Task: estimate the a collision-limit estimate on ωB97M-V//PBE0-D3(BJ) result for the gas-phase reaction Cu(dmamp)2 → Cu(dmamp) + dmamp (dmamp: 1-dimethylamino-2-methyl-2-propoxo) (remark: not checked against measurements).
Answer: log10 of the upper-bound first-order rate constant (s⁻¹) in the high-pressure limit at 200 °C -17.9, log10 of the upper-bound first-order rate constant (s⁻¹) in the high-pressure limit at 300 °C -11.0 and log10 of the upper-bound first-order rate constant (s⁻¹) in the high-pressure limit at 400 °C -6.1

Task: estimate the a collision-limit estimate on CCSD(T)//PBE0-D3(BJ) result for the gas-phase reaction SiHMe3 → SiMe3 + H (remark: not checked against measurements).
Answer: log10 of the upper-bound first-order rate constant (s⁻¹) in the high-pressure limit at 200 °C -26.7, log10 of the upper-bound first-order rate constant (s⁻¹) in the high-pressure limit at 300 °C -19.1 and log10 of the upper-bound first-order rate constant (s⁻¹) in the high-pressure limit at 400 °C -13.7

Q: What does a collision-limit estimate on PBE0-D3(BJ) give for the gas-phase reaction Sr(NEt2)2 → Sr(NEt2) + NEt2 (remark: not checked against measurements)?
A: The log10 of the upper-bound first-order rate constant (s⁻¹) in the high-pressure limit at 200 °C is -8.9, the log10 of the upper-bound first-order rate constant (s⁻¹) in the high-pressure limit at 300 °C is -4.0 and the log10 of the upper-bound first-order rate constant (s⁻¹) in the high-pressure limit at 400 °C is -0.6.

Task: estimate the a collision-limit estimate on ωB97M(2)//PBE0-D3(BJ) result for the gas-phase reaction InCl2(NH2) → InCl2 + NH2 (remark: not checked against measurements).
Answer: log10 of the upper-bound first-order rate constant (s⁻¹) in the high-pressure limit at 200 °C -14.6, log10 of the upper-bound first-order rate constant (s⁻¹) in the high-pressure limit at 300 °C -9.0 and log10 of the upper-bound first-order rate constant (s⁻¹) in the high-pressure limit at 400 °C -5.0